Simulation summary

interstitial H in amorphous In-W oxide (In:W = 5:1), 165-atom sample no. 6 by r2SCAN (remark: a learned potential made the glass; not checked against measurements) => mean energy over all O sites, relative to the most stable form found (charge +1) 0.85 eV, standard deviation of the energy over all O sites (charge +1) 0.34 eV
interstitial H in non-crystalline In-Sn oxide of metal ratio In:Sn = 9:1, 153-atom sample no. 6 by r2SCAN (remark: a learned potential made the glass; not checked against measurements) => mean energy over all O sites, relative to the most stable form found (charge +1) 1.10 eV, standard deviation of the energy over all O sites (charge +1) 0.37 eV